First-principles data

formula & symmetry & functional & result \\
\hline
AlNi2Y & No. 59 & r2SCAN & electric field gradient Vzz at Al 3.03 ×10²¹ V/m²; Al quadrupolar asymmetry parameter ηQ 0.40; modulus of the aluminum nuclear quadrupole coupling e²Qq/h 10.7 MHz; highest Al NQR frequency 3.12 MHz \\
TcAuBr6 & No. 12 & HSE06 & calculated Eg^dir 1.31 eV \\
ScHfRuRh & F-43m & r2SCAN & 450 nm reflectance 38 %; 550 nm reflectance 45 %; 633 nm reflectance 49 %; 650 nm reflectance 52 % \\
Zn2Sr & No. 194 & r2SCAN & ε′(633 nm) -3.5; imaginary part of the dielectric constant at a wavelength of 633 nm 21 \\
GaFe2CrC & No. 123 & r2SCAN & Fermi-level density of states 0.58 per eV per atom \\
Na3Co2MnO6 & C2/m & r2SCAN+U & m* of holes at 7° from the a-axis 9.9 m_e; effective hole mass parallel to b 17 m_e; hole eff. mass (7° from ab-plane normal) 40 m_e \\
InGaTe3 & Cc & r2SCAN+rVV10 & 46 component of the elastic stiffness tensor in Voigt notation -5.4 GPa \\
Gd2GeO7C & No. 2 & r2SCAN & AFM ordering temperature (TN) 1.6 K; T_ord (mean field) 4.8 K; Curie-Weiss temperature θCW -4.9 K \\
SrPt5Al2 & Immm & r2SCAN & 450 nm reflectance 60 %; 550 nm reflectance 56 %; 633 nm reflectance 56 %; 650 nm reflectance 56 % \\
Ir5Ta4Mg & No. 123 & r2SCAN & atomic volume 15.7 Å³/atom \\
Ta2MnS6 & No. 12 & r2SCAN+rVV10 & enthalpy of formation -1.03 eV atom⁻¹ \\
Hf2CrPt9 & P4/mmm & r2SCAN & ħω_p 3.38 eV; vF,rms 3.24 ×10⁵ m/s; ρ0λ product 16.5 ×10⁻¹⁶ Ω m²; minimum plasma energy ħω_p 2.96 eV; Drude plasma energy (maximum over directions) 3.57 eV; ρ × λ (best axis) 14.4 ×10⁻¹⁶ Ω m² \\
BeGdRbF6 & No. 11 & r2SCAN & me* (DOS) 50 m_e; CB effective density of states at 300 K 8.8e+21 per cm³; splitting between the lowest CB and the next like-spin CB 0.00 eV; opposite-spin CB edge relative to the overall CB minimum 1.43 eV; mh* 17 m_e; hole DOS mass mdh 8.8 m_e \\
Tl3As2Br9 & No. 8 & r2SCAN+rVV10 & number of electrons in occupied 6s states per Tl atom 2.0; centre of gravity of the occupied Tl 6s states with respect to the top of the valence band -4.02 eV; number of electrons in occupied 6p states per Tl atom 0.7; number of electrons in occupied 4s states per As atom 1.9; centre of gravity of the occupied As 4s states with respect to the top of the valence band -9.72 eV; number of electrons in occupied 4p states per As atom 2.4 \\
MnNaRb3Cl6 & No. 166 & r2SCAN+U+rVV10 & electric field gradient Vzz at Rb -5.88 ×10²¹ V/m²; Rb quadrupolar asymmetry parameter ηQ 0.67; modulus of the rubidium nuclear quadrupole coupling e²Qq/h 19.0 MHz; highest Rb NQR frequency 10.2 MHz; electric field gradient Vzz at Na -0.36 ×10²¹ V/m²; Na quadrupolar asymmetry parameter ηQ 0.00 \\
Pu2ThCeP4 & No. 10 & r2SCAN & atomic volume 24.6 Å³/atom \\
Ba6SbS2Cl3 & No. 12 & r2SCAN+rVV10 & atomic volume 34.0 Å³/atom \\
IrRu2La6 & No. 12 & r2SCAN & cohesive energy per atom with spin-orbit coupling (SOC) 4.97 eV atom⁻¹ \\
Sn3Mo2Sc4C3 & No. 15 & r2SCAN & DOS at EF with SOC 0.23 per eV per atom \\
AlAg2Sr6 & No. 69 & r2SCAN & number of electrons in occupied 4d states per Ag atom 9.9; EF-referenced center of mass of the occupied Ag 4d partial DOS -4.82 eV; number of electrons in occupied 3p states per Al atom 3.4; EF-referenced center of mass of the occupied Al 3p partial DOS -0.93 eV \\
Fe2Ra3O6 & No. 139 & r2SCAN+U & unsigned on-site spin magnetic moment (Fe, w/ SOC) 3.71 μB \\
Mo2FePbO8 & No. 12 & r2SCAN+U & atomic volume 16.1 Å³/atom \\
PtNbZr2 & No. 123 & r2SCAN & 450 nm reflectance 58 %; 550 nm reflectance 64 %; 633 nm reflectance 67 %; 650 nm reflectance 67 % \\
VTl2I4Br2 & No. 12 & r2SCAN+U+rVV10 & effective mass of electrons 3.00 m_e \\